Computed values

## IrCo4Ni2 (R3m), -3% biaxial strain in the (0001) plane
DFT (r2SCAN) results
mean density of states in a window of roughly ±0.2 eV centred on E_F: 0.887 states/eV per atom
spin polarization near the Fermi level: -56.11 %
largest atomic spin magnetic moment: 1.906 Bohr magnetons
strain energy per atom: 37.82 meV atom⁻¹
avg. in-plane stress (+ = tension): -18.33 GPa